Computed values

hybrid DFT (HSE06) gives a neutral P-on-Co antisite in CoRuP2 in P21/m (32-atom cell, from the pure elements) (remark: doubtful: it includes the strain energy of another functional's geometry) a formation energy of 2.6 eV.

SCAN predicts that Sr4Ga2SiGeN2 in Pm (remark: doubtful: it includes the strain energy of another functional's geometry) has a formation energy referenced to the P21/m phases of Sr<sub>2</sub>GaGeN and Sr<sub>2</sub>GaSiN of 0.092 meV atom⁻¹.